Calculated properties

compound; system; functional; remark; result
amorphous TiO2 with 4.1×10¹⁴ OH/cm²; "reaction O-H* + Ru(tmm)(CO)3 → O-Ru(CO)3(tmm·H)* (Ru(tmm)(CO)3 = tricarbonyl(trimethylenemethane)ruthenium) at a full inhibitor layer of pyridine (bound by pyridine + H* → C5H6N*; 1.4 per nm²), at a gas pressure of 10 Pa, in a 1.46 nm² simulation cell"; transition-state theory on r2SCAN+rVV10; "not checked against measurements; a higher saddle may lie on the way; an unconfirmed saddle; one patch of a glass that a learned potential made; the reference layer relaxed to a lower form; with estimated vibrations"; "Arrhenius activation energy of the reaction from the adsorbed state (250 °C) 0.99 eV; log10 of the prefactor of the reaction from the adsorbed state in s⁻¹ (250 °C) 13.4; log10 of the rate constant of the reaction from the adsorbed state in s⁻¹ (250 °C) 3.9; log10 of the reverse rate constant in s⁻¹ (250 °C) 6.8; log10 of the forward rate per site in s⁻¹, ignoring the reverse reaction (250 °C) -3.4"
bare Mo(110); "reaction MoO2Cl2 → MoO2Cl* + Cl* at a full inhibitor layer of aniline (bound by aniline → C6H6N* + ½ H2; 2.6 per nm²), less one molecule per cell,, 1.54 nm² cell, gas at 10 Pa"; transition-state theory on r2SCAN+rVV10; "not checked against measurements; with estimated vibrations"; "Arrhenius activation energy of the reaction from the adsorbed state (400 °C) 0.17 eV; log10 of the prefactor of the reaction from the adsorbed state in s⁻¹ (400 °C) 13.2; log10 of the rate constant of the reaction from the adsorbed state in s⁻¹ (400 °C) 11.9; log10 of the reverse rate constant in s⁻¹ (400 °C) 12.2; log10 of the forward rate per site in s⁻¹, ignoring the reverse reaction (400 °C) 4.2"